DFT results

## tetragonal Ce2O2IBr in P4mm, no. 99
r2SCAN+U results
avg. Bader charge (Ce): 2.07 e
avg. Bader charge (O): -1.34 e
avg. Bader charge (I): -0.70 e
avg. Bader charge (Br): -0.76 e

## orthorhombic AlAgTi in Cmcm, no. 63
r²SCAN results
3d orbital population per Ti atom (occupied states): 3.0
occupied Ti 3d band centre relative to E_F: -1.38 eV
4d orbital population per Ag atom (occupied states): 9.7
occupied Ag 4d band centre relative to E_F: -5.71 eV
3p orbital population per Al atom (occupied states): 2.6
occupied Al 3p band centre relative to E_F: -3.17 eV